Computed values

A C atom (bonded to 1 C at 1.25 Å and 2 Si at 1.88 to 1.90 Å; bonded to the added C; 6.1 Å into the 4H-SiC from the interface at the C face (000-1) of 4H-SiC) at interstitial C (charge +2; 5.3 Å into the 4H-SiC from the interface at the C face (000-1) of 4H-SiC) in a stack of SiO2 on the {0001} faces of 4H-SiC was studied in DFT-HSE06 (remark: one small model of the interface), where its ground-state intrinsic atomic orbital (IAO) charge on the carbon atom equals -0.30 e.